Q: What does Stillinger-Weber (force field) give for Cd₂HgSTe₂ (space group Imm2)?
A: The bulk modulus B0 is 48 GPa.

Task: estimate the DFT-PBEsol result for a (0001) slab of β-Ge₃N₄ (6.2 Å thick) (remark: doubtful: it includes the strain energy of another functional's geometry).
Answer: surface energy σ 2.02 J/m2

Task: estimate the PBE+D3(BJ) result for Bi3SbSeTe5 (space group P1).
Answer: theoretical VBM–CBM gap 0.21 eV

Q: What does MACE-MPA-0 (machine-learned potential) give for Ge₂N₄Sn (space group Pm)?
A: The bulk modulus B0 is 140 GPa.

Task: estimate the optB86b-vdW result for nickel-site copper in B₂CLuNi₂ (space group I4/mmm) (10% Cu substitution) (remark: doubtful: the average over energy may be far from the value at the Fermi level itself, and can even change the other way).
Answer: electronic density of states near the Fermi level (within about 0.4 eV) 0.431 states/eV per atom

Task: estimate the DFT (r2SCAN) result for the (100) surface of PdNiGe2 (space group Pmn21) (3.6 Å film).
Answer: work function Φ 5.01 eV

Q: What does DFT (r2SCAN) give for gallium-site lead in Ga₂S₂Te (space group I4₁md) (1 out of 12)?
A: The substitution energy is 1.68 eV.

Q: What does DFT-PBEsol give for cadmium-site lithium in AsCdCs₄P (space group R3m) (1 out of 4)?
A: The substitution energy is 0.73 eV.

Q: What does DFT-PBE give for K (space group Im-3m)?
A: The unit-cell edge length a is 5.279 Å, the mass per unit volume is 0.883 g/cm^3, the average nearest-neighbor distance is 4.571 Å and the shortest interatomic contact is 4.571 Å.
When K (Im-3m) is measured, a = 5.225 Å (bcc, 0 K) and the density is 0.86 g/cm³ (bcc).

Q: What does DFT-PBE give for the (001) surface of TiRuGe (space group P4/nmm) (12.1 Å film)?
A: The theoretical VBM–CBM gap is 0.00 eV.

Q: What does DFT-PBEsol give for a neutral H interstitial in AlTaO4 (space group Pbcn) (48-atom cell, from the pure elements)?
A: The E_form is 1.16 eV.

Task: estimate the DFT-PBEsol result for the (11-20) surface of CdZnO2 (space group P3m1) (3.4 Å film).
Answer: theoretical VBM–CBM gap 1.52 eV